DFT results

InB₂N₂P (No. 156) | DFT (LDA) | density of states within about 0.2 eV of the Fermi level 0.130 states/eV per atom
Mn₃Fe₂Ni₅ (No. 123) | DFT-PBE | theoretical band gap 0.0 eV
CaHfPd₁₀ (No. 191) | PET-OMat-S (machine-learned potential) (remark: without LO-TO splitting) | highest zone-center phonon 308 cm⁻¹
Sr2PbZrO6 (Fm-3m) | DFT-PBE | electron effective mass 0.37 electron masses
ordered Cd₀.₅Zn₀.₅Al₂O₄ (No. 216) | DFT-PBE | theoretical band gap 3.1 eV
Sb₂S₃, 2D sheet | DFT-r2SCAN | ionization energy 5.4 eV
Ruddlesden-Popper Sr₂ZrO₄ (No. 139), (001) in-plane biaxial strain of -1.5% | DFT-r2SCAN | hole mass (harmonic mean over directions) 1.487 m_e | energy relative to the unstrained cell 6.399 meV/atom | mean in-plane stress, positive in tension -4.347 GPa
MgNi₂O₃ (No. 164), (0001) in-plane biaxial strain of -1% | DFT-PBEsol | lattice constant a 2.941 Å | lattice constant c 7.182 Å | density 5.854 g/cm³ | mean distance to the nearest neighbour 2.076 Å | shortest distance from Mg to its first shell of neighbours 2.073 Å | longest distance from Mg to its first shell of neighbours 2.073 Å
NaCa2Ta3O10 (P4/mmm) | DFT-PBE | lattice constant a 3.920 Å | lattice constant c 15.10 Å | density 5.771 g/cm³ | mean distance to the nearest neighbour 2.073 Å
YHfCu₂Si₄ (No. 99) | DFT (LDA) | density of states within about 0.2 eV of the Fermi level 0.431 states/eV per atom
TaRhS₄, 2D sheet | HSEsol | theoretical band gap 1.0 eV
YGa₃Te₄ (No. 97) | SevenNet-0 (machine-learned potential) | formation energy -0.5 eV per atom
AsTaO₄ (No. 65) | optB86b-vdW | theoretical band gap 1.0 eV
ordered MoS₁.₅Te₀.₅, 2D sheet, biaxial in-plane strain ε = -3% | DFT-r2SCAN | hole mass (harmonic mean over directions) 4.763 m_e | energy relative to the unstrained cell 29.16 meV/atom | mean in-plane stress, positive in tension -5.235 N/m
ScNbVMo (No. 6) | PW91 | density of states within about 0.2 eV of the Fermi level 1.276 states/eV per atom | mean Fermi velocity 2.840 10⁵ m/s
AuBr, 2D sheet | DFT-PBE | theoretical band gap 2.1 eV
CaGaGeH (No. 156) | revPBE | hole mass (harmonic mean over directions) 0.116 m_e
Pt₃Al (No. 221), +3% strain applied along the [110] axis | DFT-PBEsol | density 17.35 g/cm³ | mean distance to the nearest neighbour 2.725 Å | shortest distance from Al to its first shell of neighbours 2.725 Å | longest distance from Al to its first shell of neighbours 2.818 Å | mean transverse strain -0.923 %; vs measured: unstrained Pt3Al (phase not stated): density 17.453 g/cm³ (X-ray)
Ru₂CTe (No. 31), (001) in-plane biaxial strain of -1.6% | PET-OMAD-S (machine-learned potential) | energy relative to the unstrained cell 4.757 meV/atom | mean in-plane stress, positive in tension -2.814 GPa
HfZr₂GeSe₈ (No. 25) | DFT-r2SCAN | theoretical band gap 0.0 eV
Hf4Si3Ge (P2/m) | PET-OMat-S (machine-learned potential) | formation energy -0.5 eV per atom
Ga₂AlPAs₂ (No. 44), (001) in-plane biaxial strain of +1% | RPBE | volume 24 Å³ per atom
γ-LiAlO₂ | optB88-vdW | formation energy -3.0 eV per atom; vs measured: formation enthalpy -1188.7 kJ/mol (γ, 298.15 K, solution calorimetry)
CdB2ZrO6 (R-3) | MACE-MPA-0 (machine-learned potential) | bulk modulus 125 GPa